Simulation summary

## epsilon-TiH2 (I4/mmm), at 7.5 GPa
r2SCAN results
basal-plane ρλ: 16.45 10⁻¹⁶ Ω m²
(ρλ)_c: 14.66 10⁻¹⁶ Ω m²

## zinc blende cadmium telluride (F-43m), +0.5% equibiaxial strain in (001)
WC results
directional harmonic mean hole mass ⟨1/m_h*⟩⁻¹: 0.127 m0
experiment: unstrained CdTe (zincblende, F-43m): hole mass = 0.66 m_e (77 K)

## ordered Sc0.5In0.5N (R3m), -0.8% equibiaxial strain in (0001)
PBEsol results
lattice strain Δd/d_0 of the (0001) planes: 0.634 %

## defect chalcopyrite HgAl2Se4 (I-4)
PET-OMAD-S (machine-learned potential) results
second-order elastic constant C44: 27.94 GPa
VRH Poisson's ratio: 0.268
isotropic aggregate V_P: 3.393 km/s
transverse acoustic velocity v_T in polycrystalline form: 1.911 km/s
Debye temperature from elastic constants: 215.7 K

## beta1-trinickel silicide, uniaxial strain ε = +1.6% along [111]
PET-MAD-S 1.6 (machine-learned potential) results
mean atomic volume: 10 Å³/atom

## Na3OCl (Pm-3m)
optB86b-vdW results
calculated smallest direct gap: 2.151 eV

## TiAgAl2 (P-6m2)
EAM (force field) results
remark: doubtful: it relaxed to a cell whose proportions differ from the given one's by over 8%
mean atomic volume: 17 Å³/atom

## fluorite-type vanadium dihydride
WC results
mean density of states in a window of roughly ±0.2 eV centred on E_F: 0.456 states/eV per atom
Fermi velocity averaged over the Fermi surface: 3.534 10⁵ m/s
polarization-averaged intraband plasma energy: 5.154 eV
(ρλ)_avg over directions: 7.053 10⁻¹⁶ Ω m²